Compound & Functional & d$_{TS}$(C-H), breaking bond [Å] & Magnitude of the TS imaginary frequency with the slab atoms held fixed [cm-1] & q$_{Bader}$(ads) at the TS [e] & ΔE$_{ZPE}$‡ for the forward reaction [eV] \\
\hline
the reaction CH2CHCCH* → CHCHCCH* + H* on Ru(10-15) & rev-vdW-DF2 & 1.60 & 846 & -0.90 & -0.16 \\